First-principles data

Compound	Symmetry	Case	Method	Remark	Result
Ti4AuAsC2	P-6m2	-	DFT-HSE06	-	near-Fermi-level density of states (DOS, window half-width ≈ 0.2 eV) 0.530 states/eV per atom
TiW3	Fm-3m	-	PET-OMAD-S (machine-learned potential)	without LO-TO splitting	highest phonon wavenumber at q = 0 (without LO–TO splitting) 283 1/cm
HgCd2SSe2	P3m1	-	MACE-MPA-0 (machine-learned potential)	-	ΔEf -0.32 eV atom⁻¹
Cd2ZnSeTe2	I-4m2	-	PET-MAD-S 1.6 (machine-learned potential)	-	lowest optical-branch frequency at the BZ center (negative for an imaginary mode) 43.35 1/cm
La2PdSi3	Pmm2	+3% biaxial strain in the (001) plane, other dimensions held	DFT-PBEsol	without LO-TO splitting	highest phonon wavenumber at q = 0 (without LO–TO splitting) 377 1/cm
CuNb2O6	P-1	-	PBEsol+U	not the ground state	maximum local spin moment 0.746 μB; orientationally averaged effective hole mass (harmonic average) 1.177 m_e
Cs3KAg2Sb2	Pm	-	DFT-HSE06	-	ΔEf -0.45 eV atom⁻¹
IrPt4Al5	P4/m	-	DFT-r2SCAN	-	ΔEf -0.99 eV atom⁻¹
Ga2AlNAs2	I-4m2	pressure: 5 GPa	SOGGA11	doubtful: the gap is so narrow that the bands may be crossed or inverted	computed lowest direct band-gap energy E_dir 0.122 eV
Ta4GeSi7	P4mm	-	DFT-PBEsol	-	lowest optical-branch frequency at the BZ center (negative for an imaginary mode) 120.3 1/cm; phonon contribution to the basal-plane electrical resistivity at 300 K 9.362 μΩ cm; ρc (phonon-limited, 300 K) 12.55 μΩ cm; electron-phonon coupling constant λ 0.278; 300 K electron mean free path 13.41 nm
Cs3KAg4O4	P1	-	DFT-r2SCAN	without LO-TO splitting	highest phonon wavenumber at q = 0 (without LO–TO splitting) 516 1/cm
Sn3GeS8	P1	-	DFT-PBEsol	-	compression modulus 13 GPa
PbSi5	C2/m	(001) biaxial strain, ε = -1.2%	DFT-PBEsol	-	computed band-gap energy 0.00 eV
Cd2Mg2SSe3	P3m1	-	DFT-PBEsol	-	average electron effective mass 0.14 m_e
Zr3C	C2/m	-	r2SCAN+SOC	-	average volume per atom 19.3 A^3/atom
Sc2YAlN4	P3m1	-	DFT-HSE06	without LO-TO splitting	highest phonon wavenumber at q = 0 (without LO–TO splitting) 712 1/cm
SrMg3S4	P4/mmm	-	PET-OMAD-S (machine-learned potential)	-	ΔEf -1.56 eV atom⁻¹
RbLiBr2	Immm	pressure: 6 GPa	DFT-HSE06	-	computed band-gap energy 5.66 eV
BaAgGa3	I4mm	-	BLYP	-	near-Fermi-level density of states (DOS, window half-width ≈ 0.2 eV) 0.476 states/eV per atom
Sr2TeI2	P-3m1	-	PET-MAD-S 1.6+D3(BJ) (machine-learned potential)	-	lowest optical-branch frequency at the BZ center (negative for an imaginary mode) 46.21 1/cm
delafossite CuInO2	R-3m	+3.6% shear strain between [0001] and [1-100]	DFT-HSE06	-	mean nearest-neighbour distance 1.924 Å; shortest Cu–neighbor distance in the first coordination shell 1.839 Å; first-shell Cu bond distance (max.) 1.839 Å
AlTaO4	I4_1md	-	HLE17	-	computed band-gap energy 2.87 eV
KYTe2	P-3m1	-	SG4	without LO-TO splitting	highest phonon wavenumber at q = 0 (without LO–TO splitting) 191 1/cm
Au3Ag4	Immm	-	EAM (force field)	-	compression modulus 129 GPa